1T-TiSe2 in P-3m1, +3% biaxial strain in the (0001) plane | PBE+D3(BJ) | lowest optical phonon at the zone centre (negative if imaginary): 138.5 cm⁻¹
PtSSe, sheet, +1.6% biaxial strain in its plane | rev-vdW-DF2 | lowest optical phonon at the zone centre (negative if imaginary): 200.3 cm⁻¹
Ag2HgO4Si in Pc, No. 7 | SevenNet-l3i5 (machine-learned potential) | lowest optical phonon at the zone centre (negative if imaginary): 26.50 cm⁻¹
BaO9Sr2Ti3 in Cmmm, No. 65 | MACE-MPA-0 (machine-learned potential) | lowest optical phonon at the zone centre (negative if imaginary): -163.5 cm⁻¹
cotunnite-type barium chloride, +0.75% (100) biaxial strain | DFT-PBEsol | lowest optical phonon at the zone centre (negative if imaginary): 30.78 cm⁻¹ | mean electronic relative permittivity: 3.363 | long-wavelength refractive index (mean over directions): 1.834; vs experimental value: unstrained BaCl2 (α, Pnma): refractive index = 1.73 (at 589 nm)
L12 MnNi3 | MEAM (force field) | lowest optical phonon at the zone centre (negative if imaginary): 212.8 cm⁻¹
AsGaInSb in R3m, No. 160 | DFT-PBEsol | lowest optical phonon at the zone centre (negative if imaginary): 41.58 cm⁻¹
Ba2TiSnO6 in Fm-3m | PET-OMat-S (machine-learned potential) | lowest optical phonon at the zone centre (negative if imaginary): 117.6 cm⁻¹
BN in Fmm2, +1.2% uniaxial strain along [100] | rev-vdW-DF2 | lowest optical phonon at the zone centre (negative if imaginary): 746.1 cm⁻¹
Si2TaTi in P-6m2, No. 187, ε_[001] = -1.2%, uniaxial | MACE-MPA-0 (machine-learned potential) | lowest optical phonon at the zone centre (negative if imaginary): 110.9 cm⁻¹
O4TaW in P-421m, No. 113 | PET-OMat-S (machine-learned potential) (remark: doubtful: it relaxed to a cell whose proportions differ from the given one's by over 8%) | lowest optical phonon at the zone centre (negative if imaginary): 108.2 cm⁻¹
spinel cadmium indate in Fd-3m, No. 227 | DFT-PBE | lowest optical phonon at the zone centre (negative if imaginary): 83.10 cm⁻¹
hcp magnesium, biaxially strained by +2% in the (0001) plane, cell otherwise fixed | DFT-PBE | lowest optical phonon at the zone centre (negative if imaginary): 122.0 cm⁻¹
4H-tin disulfide | PBE+D3(BJ) | lowest optical phonon at the zone centre (negative if imaginary): 29.68 cm⁻¹ | mean electronic relative permittivity: 7.888 | long-wavelength refractive index (mean over directions): 2.808; vs experimental value: SnS2 (P-3m1): electronic permittivity = 5.7 (along c, infrared reflectivity), refractive index = 2.16 (along c)
GaIn2AsSb2 in P3m1 | DFT-PBE | lowest optical phonon at the zone centre (negative if imaginary): 34.09 cm⁻¹
Si11Sn in R3, No. 146 | PET-OMat-S (machine-learned potential) | lowest optical phonon at the zone centre (negative if imaginary): 87.41 cm⁻¹